Computed values

When trigonal InBPAs (P3m1, trigonal) is calculated with PET-MAD-S 1.6 (machine-learned potential), the bulk modulus is 83 GPa.
When Al at the Ti position in a sheet of TiS₂ (25% Al doping) is calculated with PW91 (remark: doubtful), the density of states within about 0.4 eV of the Fermi level is 0.240 states/eV per atom.
In the lab, CsI (Pm-3m) shows an ionisation energy of 6.4 eV (photoemission threshold). We ran LDA on the (110) face of B2 CsI (thickness t = 12.7 Å) and found that its ionization potential is 5.1 eV.
When a neutral missing O atom (next to 3 Zr) in monoclinic HfZrO₄ (C2/m, monoclinic) (36-atom supercell) is calculated with PBEsol, the mean outward shift of the defect site's first shell of neighbours is -0.006 Å and the largest shift of a host atom is 0.065 Å.
We ran PBE on a neutral Cr vacancy in CrMoCN (Pmm2) (32-atom cell) and found that its mean outward shift of the defect site's first shell of neighbours is 0.084 Å and its largest shift of a host atom is 0.116 Å.
We ran PBE on W4TaMo3 (Pm) and found that its volume is 17 Å³/atom.
We ran PBE+D4 on Si at the Al position (site 1 of 4) in monoclinic CuAl₇ (C2/m, monoclinic) (1-in-21 replacement) (remark: doubtful: the cell isn't fully relaxed) and found that its density of states within about 0.4 eV of the Fermi level is 0.355 states/eV per atom.
We ran PBEsol on a (112̄0) surface slab of WTiC₂ (thickness ≈ 8 Å, indexed as {110} in the underlying cubic cell, Hf substituted for the outermost Ti) and found that its density of states within about 0.2 eV of the Fermi level is 0.478 states/eV per atom.
When the (010) face of monoclinic GeSiN₂O (Cc, monoclinic) (thickness t = 8.4 Å) is calculated with MACE-MPA-0+D3(BJ) (machine-learned potential), the surface energy is 1.9 J/m2.
We ran PBE+D3(BJ) on monoclinic TaZrSe₄ (C2/c, monoclinic) and found that its density of states within about 0.4 eV of the Fermi level is 0.409 states/eV per atom.
When YSc2GaN4 (Pmm2) is calculated with PBEsol, the calculated band gap is 0.6 eV.
Measurements on ZrO2 (amorphous) find a mean surface energy of 0.7 J/m² (surface enthalpy, derived from calorimetric data). We ran PET-MAD-S 1.6 (machine-learned potential) on the (100) face of ferroelectric orthorhombic ZrO₂ (thickness t = 5.3 Å) (remark: doubtful: a label or description may not fit the structure that was computed) and found that its surface energy is 1.3 J/m2.
We ran HSE06 on the (112̄0) face of trigonal AlCu₂InO₄ (P3̄m1, trigonal) (thickness t = 7.8 Å) and found that its calculated smallest direct gap is 1.491 eV.
When the (110) face of B11 TiAg (P4/nmm, tetragonal) (thickness t = 6.1 Å) is calculated with r²SCAN (remark: doubtful: it includes the strain energy of another functional's geometry), the surface energy is 1.8 J/m2.
When a neutral missing O atom (5-fold site) in hexagonal CsLiSO₄ (P6₃, hexagonal) (28 atoms per supercell, pure elements as reference) is calculated with LDA (remark: doubtful: it includes the strain energy of another functional's geometry), the formation energy is 3.6 eV.
When Ba at the Rb position in cubic CsRbSb₂O₆ (Fm3̄m, cubic) (1-in-4 replacement) is calculated with PBEsol, the density of states within about 0.4 eV of the Fermi level is 0.061 states/eV per atom.